Within LAK on r2SCAN geometries, an O atom (bonded to 1 In and 3 Ga; 3.89 Å from the defect) at an O vacancy (charge 0; the missing O was bonded to 1 In and 2 Ga; nearest metals Ga at 1.7 Å, In at 2.0 Å, Ga at 2.1 Å, Ga at 3.0 Å and Zn at 3.3 Å) in amorphous InGaZnO4 (cooled at 270 K/ps) (remark: such values missed their lab check; a learned potential made the glass) is found to have a NQCC C_Q for ¹⁷O of -1.94 MHz.